DFT results

- B2 NiAl (Pm-3m), 300 K: r2SCAN meta-GGA median mean free path of heat-carrying phonons 41 nm, median vg (heat carriers) 3.8 km s⁻¹, median τph (heat carriers) 11 ps
- Cu3TaTe3Se (R3m), electrons: r2SCAN + spin-orbit coupling (remark: The undoped crystal's own electrons and holes change the coefficient by 10 μV/K or more up to 10¹⁸ per cm³ at 900 K, and the second set's often at heavier doping and lower temperature too. Those values hang on the gap, and on giving electrons and holes the same relaxation time. r2SCAN usually makes a gap too narrow. HSE06 gives these bands a gap of 1.60 eV) maximum power factor per unit relaxation time (PF/τ) at 300 K 14 ×10¹⁰ W/(m K² s), maximum power factor per unit relaxation time (PF/τ) at 600 K 27 ×10¹⁰ W/(m K² s), maximum power factor per unit relaxation time (PF/τ) at 900 K 34 ×10¹⁰ W/(m K² s)